Relaxed structures from a DFT study of W on Hf's site next to a vacancy of O in HfZrO4 (Pc); polar orthorhombic phase, Hf and Zr in alternate (001) planes, on the O site with 2 Zr at 2.04 to 2.16 Å and 1 Hf at 2.13 Å

They can include metastable forms, forms that only their symmetry keeps from distorting, and reference structures, such as a clean host or a free molecule. Many lattices were held, and may come from another functional. Learned potentials proposed many of the starting structures, and made any amorphous part.

A supercell with the defect (23 Hf, 95 O, 1 W and 24 Zr atoms, charge -2), relaxed in r2SCAN:
143
Lattice="-5.2731 -10.1022 5.0861 -5.25 5.0511 -10.1482 5.2808 -5.0511 -10.1641" pbc="T T T"
Zr -0.128 -1.139 -17.795
O -1.39 0.168 -16.477
O -1.43 -4.895 -16.45
O -0.714 -2.211 -15.959
Hf -2.528 -6.305 -15.154
Hf 0.172 -3.888 -15.228
Hf -2.436 -1.18 -15.22
W -5.084 -8.398 -14.566
O -3.805 -0.173 -13.955
O -1.17 0.195 -13.974
O -3.768 -5.143 -13.935
O -1.163 -4.862 -13.937
O -1.919 -7.182 -13.354
O -4.552 -2.853 -13.409
O 0.7 -2.88 -13.436
O -1.919 -2.152 -13.42
Zr -2.808 -8.892 -12.708
Zr -5.252 -6.414 -12.736
Zr -0.118 -6.231 -12.684
Zr 2.512 -3.877 -12.695
Zr -2.747 -3.849 -12.66
Zr -0.124 -1.177 -12.706
Zr -2.769 1.205 -12.673
O 3.749 -5.014 -11.522
O -3.987 -10.342 -11.395
O -1.368 -9.921 -11.396
O -3.977 -5.234 -11.389
O 1.197 -5.224 -11.391
O -1.381 -4.848 -11.388
O -4.03 -0.205 -11.398
O -1.385 0.183 -11.418
O -3.378 -7.866 -10.922
O -5.996 -7.262 -10.862
O 1.92 -2.84 -10.906
O -5.978 -2.206 -10.851
O -0.715 -2.192 -10.881
O -0.716 -7.248 -10.848
O -3.349 -2.841 -10.849
O -3.304 2.121 -10.798
Hf -2.43 -11.283 -10.161
Hf -5.077 -8.939 -10.196
Hf 0.188 -8.939 -10.158
Hf -2.435 -6.207 -10.162
Hf 2.832 -6.232 -10.173
Hf -5.082 -3.907 -10.162
Hf 0.196 -3.862 -10.159
Hf -2.446 -1.158 -10.153
Hf -5.068 1.159 -10.127
O -3.817 -10.282 -8.896
O -1.19 -9.91 -8.884
O -3.814 -5.235 -8.876
O 1.448 -5.245 -8.885
O -6.447 -4.881 -8.872
O -1.176 -4.854 -8.877
O 4.074 -4.858 -8.898
O -3.816 -0.195 -8.862
O -6.444 0.169 -8.852
O -1.181 0.194 -8.898
O -4.557 -7.922 -8.375
O 0.767 -2.857 -8.368
O -1.908 -2.179 -8.362
O -1.929 -12.266 -8.344
O 0.708 -7.93 -8.349
O -7.191 -7.223 -8.341
O -1.932 -7.212 -8.344
O 3.347 -7.226 -8.349
O -4.568 -2.889 -8.332
O -7.214 -2.194 -8.303
O -4.557 2.198 -8.343
Zr -0.132 -11.308 -7.611
Zr -2.78 -8.914 -7.629
Zr 2.5 -8.92 -7.584
Zr -5.407 -6.235 -7.608
Zr -0.14 -6.245 -7.61
Zr -2.779 -3.861 -7.61
Zr 2.495 -3.901 -7.626
Zr -5.446 -1.219 -7.566
Zr -0.14 -1.181 -7.633
Zr -2.79 1.2 -7.603
Zr -8.122 -3.914 -7.549
O -9.13 -5.463 -6.443
O -1.401 0.175 -6.356
O -4.034 -10.276 -6.338
O 1.204 -10.29 -6.308
O -1.413 -9.887 -6.338
O -4.02 -5.247 -6.323
O 1.227 -5.232 -6.327
O -1.402 -4.856 -6.322
O -6.627 -4.835 -6.313
O -4.058 -0.191 -6.316
O -0.696 -12.274 -5.839
O -3.364 -7.892 -5.806
O 1.898 -7.892 -5.796
O -6.004 -7.244 -5.793
O -0.72 -7.249 -5.794
O -3.375 -2.839 -5.811
O 1.916 -2.841 -5.832
O -0.72 -2.206 -5.829
O -3.345 2.17 -5.771
O -8.75 -2.915 -5.732
O -6.038 -2.219 -5.742
Hf -2.421 -11.265 -5.115
Hf -5.083 -8.914 -5.077
Hf -7.748 -6.19 -5.082
Hf -2.443 -6.225 -5.077
Hf -5.087 -3.889 -5.07
Hf 0.19 -3.858 -5.061
Hf -2.445 -1.172 -5.077
Hf 0.17 -8.939 -5.046
O -3.8 -10.311 -3.82
O -1.182 -9.974 -3.812
O -3.827 -5.242 -3.803
O -9.177 -5.082 -3.847
O -6.479 -4.864 -3.807
O -1.189 -4.88 -3.806
O -3.819 -0.205 -3.796
O -1.19 0.192 -3.848
O -1.752 -12.456 -3.467
O -4.575 -7.94 -3.273
O -1.929 -7.243 -3.285
O -4.578 -2.893 -3.259
O 0.703 -2.872 -3.267
O -1.926 -2.218 -3.328
O -7.238 -7.187 -3.231
Zr -2.746 -8.949 -2.542
Zr -5.425 -6.232 -2.527
Zr -0.153 -6.236 -2.523
Zr -2.777 -3.867 -2.529
Zr -0.154 -1.143 -2.49
O -4.035 -10.297 -1.284
O -1.411 -9.903 -1.238
O -4.039 -5.251 -1.239
O -1.422 -4.882 -1.236
O -3.357 -7.902 -0.743
O -5.997 -7.264 -0.726
O -3.373 -2.843 -0.741
O -0.726 -2.244 -0.716
Hf -2.438 -11.264 -0.005
Hf -5.079 -8.941 -0.023
Hf -2.462 -6.251 0.029
O -3.843 -10.259 1.213
O -3.825 -5.228 1.285
O -4.569 -7.921 1.765
